Computed values

compound & theory & remark & result \\
\hline
GaN channel with an a-Al$_{0.7}$B$_{0.3}$O$_{1.5}$ dielectric & r2SCAN meta-GGA & a learned potential made the glass & density of the dielectric 2.51 g/cm³; high-frequency dielectric constant of the insulator 2.42 \\
junction between BiScO$_3$ and K$_{0.5}$Ag$_{0.5}$TaO$_3$, strained to K$_{0.5}$Ag$_{0.5}$TaO$_3$ (001) & a dielectric-dependent hybrid + spin-orbit coupling & this method failed a lab check: barrier for electrons & conduction band discontinuity ΔE$_c$ (positive if higher in K$_{0.5}$Ag$_{0.5}$TaO$_3$) -0.695 eV \\